DFT results

compound, case, functional, mean distance to the nearest neighbour [Å], distance between the film's outermost nuclei [Å], shortest distance between two atoms [Å]
rocksalt CaSe(1 1 0) surface, thickness t = 12.5 Å, r2SCAN meta-GGA, 2.894, 10.59, 2.838